Relaxed structures from a DFT study of AlI3 adsorbed on Al-terminated γ-TiAl(110) precovered with 8.8 Cl per nm²

They can include metastable forms and reference structures, such as a clean host or a free molecule. Learned potentials proposed many of the starting structures, and made any amorphous part.

A slab (Al49Cl12I3Ti36), relaxed in rev-vdW-DF2 with the first 48 atoms held:
100
Lattice="12.1905 0 0 -4.0635 11.2331 0 0 0 27.5" pbc="T T F"
Al 0 1.404 6
Al 4.064 1.404 6
Al 8.127 1.404 6
Al 0 4.212 6
Al 4.064 4.212 6
Al 8.127 4.212 6
Al 0 7.021 6
Al 4.064 7.021 6
Al 8.127 7.021 6
Al 0 9.829 6
Al 4.064 9.829 6
Al 8.127 9.829 6
Ti 2.032 0 7.404
Ti 6.095 0 7.404
Ti 10.159 0 7.404
Ti 2.032 2.808 7.404
Ti 6.095 2.808 7.404
Ti 10.159 2.808 7.404
Ti -2.032 5.617 7.404
Ti 2.032 5.617 7.404
Ti 6.095 5.617 7.404
Ti -2.032 8.425 7.404
Ti 2.032 8.425 7.404
Ti 6.095 8.425 7.404
Al 0 1.404 8.808
Al 4.064 1.404 8.808
Al 8.127 1.404 8.808
Al 0 4.212 8.808
Al 4.064 4.212 8.808
Al 8.127 4.212 8.808
Al 0 7.021 8.808
Al 4.064 7.021 8.808
Al 8.127 7.021 8.808
Al 0 9.829 8.808
Al 4.064 9.829 8.808
Al 8.127 9.829 8.808
Ti 2.032 0 10.212
Ti 6.095 0 10.212
Ti 10.159 0 10.212
Ti 2.032 2.808 10.212
Ti 6.095 2.808 10.212
Ti 10.159 2.808 10.212
Ti -2.032 5.617 10.212
Ti 2.032 5.617 10.212
Ti 6.095 5.617 10.212
Ti -2.032 8.425 10.212
Ti 2.032 8.425 10.212
Ti 6.095 8.425 10.212
Al 8.106 1.44 11.547
Al 4.062 9.813 11.535
Al 4.08 4.165 11.637
Al 8.109 4.235 11.604
Al 4.099 6.995 11.564
Al 8.111 7.029 11.601
Al 8.149 9.902 11.63
Al 0.025 1.423 11.732
Al 4.071 1.387 11.673
Al 0.031 9.757 11.693
Al -0.03 4.234 11.757
Al 0.009 6.99 11.773
Ti 9.996 0.066 12.883
Ti 6.084 8.467 12.862
Ti 2.13 11.2 12.9
Ti 6.141 2.813 13.032
Ti 2.24 5.612 13.018
Ti 6.081 5.615 12.992
Ti 2.187 8.33 13.021
Ti 2.051 2.798 13.051
Ti 9.996 2.834 13.061
Ti 9.951 5.64 13.144
Ti -2.206 8.43 13.085
Ti -1.881 11.148 13.117
Al 7.749 9.882 14.335
Al 7.968 1.358 14.41
Al 4.112 9.815 14.362
Al 4.304 7.027 14.48
Al 7.82 7.073 14.459
Al 8.005 4.218 14.558
Al 4.809 1.392 14.762
Al 0.874 9.853 14.795
Al -0.803 4.002 14.907
Al 4.977 4.231 14.977
Cl 1.558 4.353 15.02
Cl 2.381 1.404 15.085
Cl -1.466 9.501 15.158
Al 1.408 7.242 15.268
Al 10.558 1.36 15.401
Cl -1.12 6.247 15.401
Cl 4.453 8.562 16.342
Cl 7.85 10.977 16.38
Cl 5.01 0.062 16.697
Cl 8.687 0.864 16.688
Cl 8.036 7.706 16.77
Cl -0.747 2.985 16.945
Cl 4.193 4.128 16.979
I 7.867 4.073 17.405
Cl 1.512 6.929 17.372
Al 8.007 6.391 18.612
I -1.945 6.626 19.676
I 5.908 6.851 19.861

A slab (Al49Cl12I3Ti36), relaxed in rev-vdW-DF2 with the first 48 atoms held:
100
Lattice="12.1905 0 0 -4.0635 11.2331 0 0 0 27.5" pbc="T T F"
Al 0 1.404 6
Al 4.064 1.404 6
Al 8.127 1.404 6
Al 0 4.212 6
Al 4.064 4.212 6
Al 8.127 4.212 6
Al 0 7.021 6
Al 4.064 7.021 6
Al 8.127 7.021 6
Al 0 9.829 6
Al 4.064 9.829 6
Al 8.127 9.829 6
Ti 2.032 0 7.404
Ti 6.095 0 7.404
Ti 10.159 0 7.404
Ti 2.032 2.808 7.404
Ti 6.095 2.808 7.404
Ti 10.159 2.808 7.404
Ti -2.032 5.617 7.404
Ti 2.032 5.617 7.404
Ti 6.095 5.617 7.404
Ti -2.032 8.425 7.404
Ti 2.032 8.425 7.404
Ti 6.095 8.425 7.404
Al 0 1.404 8.808
Al 4.064 1.404 8.808
Al 8.127 1.404 8.808
Al 0 4.212 8.808
Al 4.064 4.212 8.808
Al 8.127 4.212 8.808
Al 0 7.021 8.808
Al 4.064 7.021 8.808
Al 8.127 7.021 8.808
Al 0 9.829 8.808
Al 4.064 9.829 8.808
Al 8.127 9.829 8.808
Ti 2.032 0 10.212
Ti 6.095 0 10.212
Ti 10.159 0 10.212
Ti 2.032 2.808 10.212
Ti 6.095 2.808 10.212
Ti 10.159 2.808 10.212
Ti -2.032 5.617 10.212
Ti 2.032 5.617 10.212
Ti 6.095 5.617 10.212
Ti -2.032 8.425 10.212
Ti 2.032 8.425 10.212
Ti 6.095 8.425 10.212
Al 4.079 1.401 11.6
Al 8.093 1.361 11.628
Al 8.111 4.206 11.602
Al 4.081 4.253 11.588
Al -0.007 6.974 11.637
Al 4.1 7.043 11.637
Al 8.128 7.061 11.59
Al -0.009 9.785 11.616
Al 4.041 9.802 11.641
Al 8.132 9.889 11.644
Al 0.001 1.436 11.66
Al 0.004 4.193 11.714
Ti 6.043 2.841 12.922
Ti 10.037 5.643 12.917
Ti 2.176 2.852 13.036
Ti 2.15 5.617 13.022
Ti 6.147 5.676 13.022
Ti 2.029 8.358 13.004
Ti 6.164 8.461 12.974
Ti 1.982 11.141 13.007
Ti 2.226 0.041 13.064
Ti 9.971 2.739 13.09
Ti -2.094 8.479 13.15
Ti 5.879 11.199 13.199
Al -0.019 1.44 14.272
Al -0.157 7.017 14.318
Al 8.191 9.998 14.335
Al 7.624 1.442 14.382
Al 4.336 4.209 14.481
Al 8.1 7.008 14.456
Al 0.109 9.752 14.455
Al 7.397 4.207 14.822
Al 4.897 1.424 14.909
Cl 10.072 4.335 14.881
Cl 2.83 7.23 15.035
Cl 5.305 9.46 15.027
Cl 2.551 1.341 15.104
Al 5.247 6.756 15.178
Al 2.934 10.113 15.178
Cl 9.587 1.302 15.425
Al 1.48 4.233 15.415
Al -2.19 8.687 15.855
Cl 0.137 2.651 16.392
Cl 0.291 5.955 16.379
Cl 3.308 4.246 16.741
Cl 7.506 3.71 16.915
Cl 5.156 1.466 17.045
I 8.127 10.399 17.06
I 8.947 6.737 17.222
Cl 5.334 6.964 17.293
I -0.159 9.466 17.278
Cl 3.232 10.021 17.296

A slab (Al49Cl12I3Ti36), relaxed in rev-vdW-DF2 with the first 48 atoms held:
100
Lattice="12.1905 0 0 -4.0635 11.2331 0 0 0 27.5" pbc="T T F"
Al 0 1.404 6
Al 4.064 1.404 6
Al 8.127 1.404 6
Al 0 4.212 6
Al 4.064 4.212 6
Al 8.127 4.212 6
Al 0 7.021 6
Al 4.064 7.021 6
Al 8.127 7.021 6
Al 0 9.829 6
Al 4.064 9.829 6
Al 8.127 9.829 6
Ti 2.032 0 7.404
Ti 6.095 0 7.404
Ti 10.159 0 7.404
Ti 2.032 2.808 7.404
Ti 6.095 2.808 7.404
Ti 10.159 2.808 7.404
Ti -2.032 5.617 7.404
Ti 2.032 5.617 7.404
Ti 6.095 5.617 7.404
Ti -2.032 8.425 7.404
Ti 2.032 8.425 7.404
Ti 6.095 8.425 7.404
Al 0 1.404 8.808
Al 4.064 1.404 8.808
Al 8.127 1.404 8.808
Al 0 4.212 8.808
Al 4.064 4.212 8.808
Al 8.127 4.212 8.808
Al 0 7.021 8.808
Al 4.064 7.021 8.808
Al 8.127 7.021 8.808
Al 0 9.829 8.808
Al 4.064 9.829 8.808
Al 8.127 9.829 8.808
Ti 2.032 0 10.212
Ti 6.095 0 10.212
Ti 10.159 0 10.212
Ti 2.032 2.808 10.212
Ti 6.095 2.808 10.212
Ti 10.159 2.808 10.212
Ti -2.032 5.617 10.212
Ti 2.032 5.617 10.212
Ti 6.095 5.617 10.212
Ti -2.032 8.425 10.212
Ti 2.032 8.425 10.212
Ti 6.095 8.425 10.212
Al 8.118 1.402 11.554
Al 4.059 4.164 11.605
Al 8.121 4.22 11.553
Al 4.08 7.013 11.592
Al 8.122 7.071 11.633
Al 4.063 9.816 11.576
Al 0 1.429 11.692
Al 4.038 1.379 11.689
Al -0.03 4.244 11.712
Al 0.041 7.005 11.725
Al -0.002 9.803 11.71
Al 8.128 9.854 11.69
Ti 10.036 0.046 12.944
Ti 6.177 2.767 12.877
Ti 6.123 5.615 12.904
Ti 9.999 5.601 12.992
Ti -2.021 8.394 13.029
Ti 6.05 8.455 13.011
Ti 2.107 11.2 13.006
Ti 10.065 2.834 13.063
Ti 1.974 2.884 13.066
Ti 2.241 5.612 13.087
Ti 2.165 8.388 13.099
Ti -2.046 11.225 13.058
Al 4.401 4.243 14.346
Al 7.982 4.233 14.296
Al 7.952 1.418 14.412
Al 4.219 9.854 14.446
Al 4.228 6.994 14.48
Al 7.426 9.859 14.732
Al 7.376 7.006 14.758
Al 4.75 1.262 14.877
Cl 2.279 1.476 15.023
Cl -1.412 6.827 14.968
Cl 1.246 4.438 15.099
Cl -2.377 9.746 15.053
Al -1.187 3.998 15.192
Al 1.122 7.223 15.154
Al 10.49 1.317 15.298
Al 1.643 9.888 15.322
Cl 4.696 3.099 16.355
Cl 8.573 1.704 16.672
Cl 3.544 9.772 16.698
Cl 0.397 10.998 16.844
Cl 7.395 11.091 16.786
Cl 4.341 6.472 16.96
Cl -1.292 4.274 17.314
Cl 0.942 7.186 17.289
I 8.146 7.028 17.374
Al 5.801 6.704 18.644
I 5.973 4.513 19.816
I 5.401 8.787 19.941

A slab (Al49Cl12I3Ti36), relaxed in rev-vdW-DF2 with the first 48 atoms held:
100
Lattice="12.1905 0 0 -4.0635 11.2331 0 0 0 27.5" pbc="T T F"
Al 0 1.404 6
Al 4.064 1.404 6
Al 8.127 1.404 6
Al 0 4.212 6
Al 4.064 4.212 6
Al 8.127 4.212 6
Al 0 7.021 6
Al 4.064 7.021 6
Al 8.127 7.021 6
Al 0 9.829 6
Al 4.064 9.829 6
Al 8.127 9.829 6
Ti 2.032 0 7.404
Ti 6.095 0 7.404
Ti 10.159 0 7.404
Ti 2.032 2.808 7.404
Ti 6.095 2.808 7.404
Ti 10.159 2.808 7.404
Ti -2.032 5.617 7.404
Ti 2.032 5.617 7.404
Ti 6.095 5.617 7.404
Ti -2.032 8.425 7.404
Ti 2.032 8.425 7.404
Ti 6.095 8.425 7.404
Al 0 1.404 8.808
Al 4.064 1.404 8.808
Al 8.127 1.404 8.808
Al 0 4.212 8.808
Al 4.064 4.212 8.808
Al 8.127 4.212 8.808
Al 0 7.021 8.808
Al 4.064 7.021 8.808
Al 8.127 7.021 8.808
Al 0 9.829 8.808
Al 4.064 9.829 8.808
Al 8.127 9.829 8.808
Ti 2.032 0 10.212
Ti 6.095 0 10.212
Ti 10.159 0 10.212
Ti 2.032 2.808 10.212
Ti 6.095 2.808 10.212
Ti 10.159 2.808 10.212
Ti -2.032 5.617 10.212
Ti 2.032 5.617 10.212
Ti 6.095 5.617 10.212
Ti -2.032 8.425 10.212
Ti 2.032 8.425 10.212
Ti 6.095 8.425 10.212
Al 4.07 1.425 11.614
Al 8.125 1.402 11.64
Al -0.021 4.171 11.643
Al 4.065 4.216 11.598
Al 8.128 4.231 11.629
Al 0.018 7.009 11.573
Al 4.049 7.005 11.642
Al 8.117 7.062 11.624
Al 0.023 9.839 11.574
Al 4.057 9.831 11.624
Al 8.107 9.815 11.643
Al -0.034 1.386 11.718
Ti -1.986 5.718 12.897
Ti 2.017 8.457 12.919
Ti 6.041 0.017 12.96
Ti 2.043 2.766 13.033
Ti 10.08 2.843 12.982
Ti 1.996 5.522 12.957
Ti -1.902 11.17 13.022
Ti 6.141 2.851 13.055
Ti 6.145 5.644 13.059
Ti -1.816 8.448 13.115
Ti 5.963 11.151 13.092
Ti 5.917 8.367 13.181
Al 4.043 4.222 14.33
Al 8.236 7.084 14.309
Al 8.2 9.775 14.306
Al 4.393 1.436 14.44
Al 0.148 7 14.383
Al 0.177 9.826 14.431
Al -0.146 1.38 14.623
Al 7.794 4.277 14.612
Al 3.258 6.967 14.728
Cl 10.134 4.437 14.906
Cl 9.766 1.472 15.012
Cl 2.195 1.229 15.125
Al 3.053 9.694 15.076
Cl 5.374 9.77 15.094
Cl 5.525 6.76 15.223
Al 1.393 4.565 15.385
Al 6.729 1.925 15.59
Al -1.972 8.542 15.724
Cl 0.157 2.939 16.505
Cl 0.245 6.187 16.629
Cl 3.267 4.567 16.727
Cl 7.398 0.092 16.8
Cl 4.774 1.803 16.793
Cl 3.064 8.092 16.802
Cl 7.683 3.541 16.923
I 8.067 10.638 16.948
I 8.723 6.918 17.21
I -0.263 9.703 17.346

A slab (Al49Cl12I3Ti36), relaxed in rev-vdW-DF2 with the first 48 atoms held:
100
Lattice="12.1905 0 0 -4.0635 11.2331 0 0 0 27.5" pbc="T T F"
Al 0 1.404 6
Al 4.064 1.404 6
Al 8.127 1.404 6
Al 0 4.212 6
Al 4.064 4.212 6
Al 8.127 4.212 6
Al 0 7.021 6
Al 4.064 7.021 6
Al 8.127 7.021 6
Al 0 9.829 6
Al 4.064 9.829 6
Al 8.127 9.829 6
Ti 2.032 0 7.404
Ti 6.095 0 7.404
Ti 10.159 0 7.404
Ti 2.032 2.808 7.404
Ti 6.095 2.808 7.404
Ti 10.159 2.808 7.404
Ti -2.032 5.617 7.404
Ti 2.032 5.617 7.404
Ti 6.095 5.617 7.404
Ti -2.032 8.425 7.404
Ti 2.032 8.425 7.404
Ti 6.095 8.425 7.404
Al 0 1.404 8.808
Al 4.064 1.404 8.808
Al 8.127 1.404 8.808
Al 0 4.212 8.808
Al 4.064 4.212 8.808
Al 8.127 4.212 8.808
Al 0 7.021 8.808
Al 4.064 7.021 8.808
Al 8.127 7.021 8.808
Al 0 9.829 8.808
Al 4.064 9.829 8.808
Al 8.127 9.829 8.808
Ti 2.032 0 10.212
Ti 6.095 0 10.212
Ti 10.159 0 10.212
Ti 2.032 2.808 10.212
Ti 6.095 2.808 10.212
Ti 10.159 2.808 10.212
Ti -2.032 5.617 10.212
Ti 2.032 5.617 10.212
Ti 6.095 5.617 10.212
Ti -2.032 8.425 10.212
Ti 2.032 8.425 10.212
Ti 6.095 8.425 10.212
Al 8.124 1.434 11.557
Al 4.064 4.174 11.636
Al 8.098 4.229 11.58
Al 4.091 7.002 11.574
Al 8.128 7.057 11.639
Al 4.064 9.806 11.555
Al 0 1.428 11.708
Al 4.04 1.39 11.691
Al -0.023 4.243 11.71
Al 0.028 6.992 11.712
Al 0.001 9.805 11.715
Al 8.148 9.842 11.688
Ti 6.213 0.007 12.902
Ti 10.041 0.001 12.901
Ti 6.088 8.429 12.95
Ti 6.09 2.803 12.955
Ti 10.069 2.878 13.017
Ti 2.219 5.621 13.032
Ti 6.095 5.622 13.005
Ti 9.986 5.606 13.021
Ti 2.134 8.356 13.018
Ti 1.997 2.852 13.056
Ti -2.004 8.383 13.058
Ti -2.039 11.225 13.102
Al 8.079 1.393 14.392
Al 4.114 9.848 14.403
Al 7.979 4.214 14.455
Al 4.204 7.039 14.457
Al 4.766 1.382 14.736
Al 7.418 9.846 14.713
Al 11.054 1.318 14.891
Al 4.892 4.211 14.874
Al 7.261 7.014 14.918
Al 1.143 9.908 14.885
Cl 1.449 4.42 15.022
Cl -1.414 6.81 14.999
Cl 2.362 1.471 15.07
Cl -2.392 9.733 15.1
Al -1.223 4.001 15.183
Al 1.18 7.227 15.158
Cl 7.869 2.67 16.361
Cl 4.315 8.608 16.389
Cl 11.409 0.035 16.73
Cl 0.741 11.166 16.721
Cl 4.489 4.763 17.013
Cl 7.821 7.036 16.982
Cl -1.227 4.263 17.28
Cl 1.159 7.042 17.268
I 1.966 2.277 18.675
Al 3.995 3.664 19.201
I 6.074 2.36 19.683
I 3.63 5.792 20.445

A slab (Al49Cl12I3Ti36), relaxed in rev-vdW-DF2 with the first 48 atoms held:
100
Lattice="12.1905 0 0 -4.0635 11.2331 0 0 0 32.5" pbc="T T F"
Al 0 1.404 6
Al 4.064 1.404 6
Al 8.127 1.404 6
Al 0 4.212 6
Al 4.064 4.212 6
Al 8.127 4.212 6
Al 0 7.021 6
Al 4.064 7.021 6
Al 8.127 7.021 6
Al 0 9.829 6
Al 4.064 9.829 6
Al 8.127 9.829 6
Ti 2.032 0 7.404
Ti 6.095 0 7.404
Ti 10.159 0 7.404
Ti 2.032 2.808 7.404
Ti 6.095 2.808 7.404
Ti 10.159 2.808 7.404
Ti -2.032 5.617 7.404
Ti 2.032 5.617 7.404
Ti 6.095 5.617 7.404
Ti -2.032 8.425 7.404
Ti 2.032 8.425 7.404
Ti 6.095 8.425 7.404
Al 0 1.404 8.808
Al 4.064 1.404 8.808
Al 8.127 1.404 8.808
Al 0 4.212 8.808
Al 4.064 4.212 8.808
Al 8.127 4.212 8.808
Al 0 7.021 8.808
Al 4.064 7.021 8.808
Al 8.127 7.021 8.808
Al 0 9.829 8.808
Al 4.064 9.829 8.808
Al 8.127 9.829 8.808
Ti 2.032 0 10.212
Ti 6.095 0 10.212
Ti 10.159 0 10.212
Ti 2.032 2.808 10.212
Ti 6.095 2.808 10.212
Ti 10.159 2.808 10.212
Ti -2.032 5.617 10.212
Ti 2.032 5.617 10.212
Ti 6.095 5.617 10.212
Ti -2.032 8.425 10.212
Ti 2.032 8.425 10.212
Ti 6.095 8.425 10.212
Al 8.126 1.431 11.554
Al 4.062 4.177 11.642
Al 8.1 4.234 11.577
Al 4.091 6.999 11.579
Al 8.129 7.057 11.641
Al 4.065 9.802 11.554
Al 0 1.428 11.714
Al 4.039 1.39 11.693
Al -0.025 4.241 11.711
Al 0.025 6.993 11.711
Al 0 9.805 11.714
Al 8.152 9.843 11.693
Ti 6.216 0.005 12.9
Ti 6.1 2.81 12.95
Ti 6.092 8.423 12.949
Ti 5.974 11.228 12.9
Ti 10.058 2.878 13.016
Ti 2.205 5.624 13.027
Ti 6.096 5.617 13.017
Ti 9.984 5.611 13.025
Ti 2.134 8.355 13.019
Ti 2.032 0.001 13.117
Ti 2 2.849 13.063
Ti -2.001 8.384 13.063
Al 8.079 1.391 14.399
Al 4.112 9.842 14.401
Al 7.988 4.204 14.461
Al 4.207 7.029 14.462
Al 4.765 1.386 14.703
Al 7.427 9.848 14.702
Al 11.058 1.316 14.875
Al 4.921 4.221 14.918
Al 7.273 7.012 14.917
Al 1.132 9.919 14.877
Cl 1.41 4.433 15.016
Cl -1.416 6.802 15.011
Cl 2.379 1.496 15.105
Cl -2.378 9.739 15.105
Al -1.172 3.999 15.154
Al 1.196 7.24 15.169
Cl 7.872 2.631 16.391
Cl 4.323 8.603 16.393
Cl 11.429 0.052 16.728
Cl 0.761 11.183 16.729
Cl 4.365 4.201 16.989
Cl 7.824 7.041 16.99
Cl -1.156 4.182 17.272
Cl 1.162 7.047 17.282
I -0.402 5.659 21.056
I 3.075 8.045 21.559
Al 1.209 6.771 22.56
I 0.972 6.63 25.011

A slab (Al48Cl12Ti36), relaxed in rev-vdW-DF2 with the first 48 atoms held:
96
Lattice="12.1905 0 0 -4.0635 11.2331 0 0 0 27.5" pbc="T T F"
Al 0 1.404 6
Al 4.064 1.404 6
Al 8.127 1.404 6
Al 0 4.212 6
Al 4.064 4.212 6
Al 8.127 4.212 6
Al 0 7.021 6
Al 4.064 7.021 6
Al 8.127 7.021 6
Al 0 9.829 6
Al 4.064 9.829 6
Al 8.127 9.829 6
Ti 2.032 0 7.404
Ti 6.095 0 7.404
Ti 10.159 0 7.404
Ti 2.032 2.808 7.404
Ti 6.095 2.808 7.404
Ti 10.159 2.808 7.404
Ti -2.032 5.617 7.404
Ti 2.032 5.617 7.404
Ti 6.095 5.617 7.404
Ti -2.032 8.425 7.404
Ti 2.032 8.425 7.404
Ti 6.095 8.425 7.404
Al 0 1.404 8.808
Al 4.064 1.404 8.808
Al 8.127 1.404 8.808
Al 0 4.212 8.808
Al 4.064 4.212 8.808
Al 8.127 4.212 8.808
Al 0 7.021 8.808
Al 4.064 7.021 8.808
Al 8.127 7.021 8.808
Al 0 9.829 8.808
Al 4.064 9.829 8.808
Al 8.127 9.829 8.808
Ti 2.032 0 10.212
Ti 6.095 0 10.212
Ti 10.159 0 10.212
Ti 2.032 2.808 10.212
Ti 6.095 2.808 10.212
Ti 10.159 2.808 10.212
Ti -2.032 5.617 10.212
Ti 2.032 5.617 10.212
Ti 6.095 5.617 10.212
Ti -2.032 8.425 10.212
Ti 2.032 8.425 10.212
Ti 6.095 8.425 10.212
Al 8.124 1.405 11.557
Al 4.057 4.142 11.6
Al 8.131 4.221 11.559
Al 4.077 7.018 11.576
Al 8.117 7.066 11.622
Al 4.064 9.828 11.572
Al 0.002 1.434 11.691
Al 4.042 1.374 11.691
Al -0.031 4.253 11.719
Al 0.045 7.006 11.738
Al 0 9.799 11.716
Al 8.135 9.854 11.684
Ti 6.088 5.591 12.843
Ti 10.053 0.055 12.949
Ti 6.188 2.756 12.888
Ti 9.979 5.632 13.036
Ti 6.041 8.469 12.958
Ti 2.114 11.199 13.015
Ti 10.079 2.842 13.069
Ti 1.965 2.881 13.065
Ti 2.277 5.61 13.085
Ti -2.029 8.378 13.058
Ti 2.187 8.382 13.108
Ti -2.05 11.226 13.061
Al 7.986 4.244 14.307
Al 7.971 1.416 14.422
Al 4.422 4.249 14.379
Al 7.678 7.009 14.4
Al 4.235 9.861 14.438
Al 4.27 7 14.565
Al 7.466 9.83 14.719
Al 4.771 1.252 14.908
Cl 2.301 1.482 15.022
Cl -1.269 6.847 15.026
Cl 1.265 4.431 15.094
Cl -2.336 9.759 15.064
Al -1.195 4.028 15.209
Al 1.191 7.184 15.187
Al 10.513 1.323 15.3
Al 1.682 9.858 15.343
Cl 4.707 3.097 16.378
Cl 8.597 1.707 16.678
Cl 4.803 6.565 16.656
Cl 3.591 9.766 16.701
Cl 7.412 11.077 16.777
Cl 0.426 10.989 16.851
Cl -1.312 4.324 17.325
Cl 1.163 7.127 17.325
